r2SCAN+rVV10 run on ordered Hg₀.₂Cd₀.₈S (space group R3m, no. 160), at 300 K finished: median heat-carrier speed in the least thermally conductive direction = 1.3 km/s, median relaxation time of heat-carrying phonons along the lowest-κ direction = 15 ps
r2SCAN+rVV10 and r2SCAN run on Zn(BF4)2 (space group C2/m) finished: frequency of the most intense IR-active phonon = 956 cm-1, infrared intensity IIR of the strongest IR-active phonon = 1517 km/mol, total infrared intensity = 4180 km/mol, highest infrared-active longitudinal optical mode frequency = 1338 cm-1
r2SCAN+rVV10 run on AgRb₂PS₄ (space group P1̄, no. 2), at 300 K finished: phonon frequency at which cumulative κ_lat reaches 50% of the total = 23 cm-1, phonon frequency at which cumulative κ_lat reaches 90% of the total = 91 cm-1
DFT (r2SCAN) run on ordered MgTe₀.₅S₀.₅ (space group I4̄2d, no. 122) finished: refractive index n⊥ for polarisation normal to c = 2.124, index of refraction for c-polarized light = 2.130
r2SCAN with spin–orbit coupling run on RhCuS₂ (space group R3̄m, no. 166) (remark: The undoped crystal's own electrons and holes change the coefficient by 10 μV/K or more up to 10¹⁸ per cm³ at 600 K and up to 10¹⁹ at 900 K, and the second set's often at heavier doping and lower temperature too. Those values, of which some even have their sign reversed, hang on the gap, and on giving electrons and holes the same relaxation time. r2SCAN usually makes a gap too narrow. HSE06 gives these bands a gap of 1.65 eV) finished: Seebeck coefficient S of the undoped material at 600 K = -457 uV/K, Seebeck coefficient S of the undoped material at 900 K = -314 uV/K
DFT (r2SCAN) run on ZnRhSm (space group Pnma, no. 62) finished: unscreened plasma frequency = 3.9 eV, vF,rms = 0.49 ×10⁶ m/s, spin-summed density of states at the Fermi energy = 0.46 per eV per atom, λ = 0.40, λtr = 0.40, λtr-weighted median phonon energy = 12 meV
r2SCAN+U run on MnSeO4 (space group Cmcm) finished: centroid of the Mn-projected phonon DOS = 178 cm-1, centroid of the Se-projected phonon DOS = 337 cm-1, centroid of the O-projected phonon DOS = 443 cm-1
DFT (r2SCAN) run on HgAg₂SiSe₂S₂ (space group C2, no. 5) finished: dominant Raman mode frequency = 163 cm-1, percent area of the most intense Raman band = 21, absolute Raman efficiency of the dominant peak = 2400 ×10⁻⁹ per cm per sr, combined scattering efficiency of all Raman-active modes = 12000 ×10⁻⁹ per cm per sr, mean optical dielectric constant = 7.66
DFT (r2SCAN) run on epsilon-ZrH₂ (space group I4/mmm, no. 139) finished: unscreened plasma frequency = 3.7 eV, vF,rms = 0.53 ×10⁶ m/s, logarithmic average phonon frequency ω_log = 19 meV, coupling-weighted RMS phonon energy = 58 meV, electron-phonon coupling constant λ times mean square phonon energy = 740 meV², phonon energy at 50% of the integrated e-ph coupling strength λ = 16 meV
r2SCAN+U run on Fe-langasite NbFe₃Sr₃Si₂O₁₄ finished: average linear thermal expansion coefficient at 200 K = 4.8 10⁻⁶/K, average linear thermal expansion coefficient at 300 K = 6.1 10⁻⁶/K, average linear thermal expansion coefficient at 400 K = 6.8 10⁻⁶/K, average linear thermal expansion coefficient at 500 K = 7.2 10⁻⁶/K, average linear thermal expansion coefficient at 700 K = 7.6 10⁻⁶/K, average linear thermal expansion coefficient at 1000 K = 7.8 10⁻⁶/K
DFT (r2SCAN) run on chalcopyrite BeSiN₂ finished: Kurtz–Perry effective second-harmonic generation coefficient dKP = 1.31 pm/V, maximum SHG coefficient d for parallel pump and harmonic polarizations = 1.80 pm/V, Miller's delta = 0.037 pm/V
HSE06 with spin–orbit coupling run on MgY₂Ge₂ (space group P4/mbm, no. 127), hole carriers finished: maximum power factor per unit relaxation time (PF/τ) at 300 K = 0.026 ×10¹⁰ W/(m K² s), maximum power factor per unit relaxation time (PF/τ) at 600 K = 0.14 ×10¹⁰ W/(m K² s), maximum power factor per unit relaxation time (PF/τ) at 900 K = 0.44 ×10¹⁰ W/(m K² s)